| compound | space group | system | functional | remark | result |
|---|---|---|---|---|---|
| MgZnHfSiO6 | R3 | - | LDA | - | theoretical band gap 3.82 eV |
| Al2PAs | Cm | - | PBEsol | doubtful | electron effective mass 0.31 m_e |
| MoWS4 | P-6m2 | - | rev-vdW-DF2 | - | density 6.305 g/cm³; mean distance to the nearest neighbour 2.413 Å; lattice constant a 3.169 Å; lattice constant c 12.36 Å; mean distance from the W site to its 6 nearest neighbours 2.416 Å |
| magnesium cadmium telluride (MgCdTe2) | R3m | (0001) plane strained biaxially by +1.5% | PBEsol | without LO-TO splitting | highest zone-center phonon 245 cm-1 |
| PbCd5S2Se4 | Cm | - | PBEsol | - | volume 28.5 Å³/atom |
| intermetallic Pt4AgZnIn2 | P4/mmm | - | PBE | - | density of states within about 0.2 eV of the Fermi level 0.239 states/eV per atom |
| titanium chromium nitride (Ti2CrN3) | P-3m1 | - | r2SCAN | - | density of states within about 0.2 eV of the Fermi level 0.405 states/eV per atom; spin polarisation near the Fermi level 4.58 %; largest spin moment on one atom 2.487 μB |
| hafnium molybdenum nitride (HfMoN2) | P-6m2 | - | PBEsol | - | volume 12.3 Å³/atom |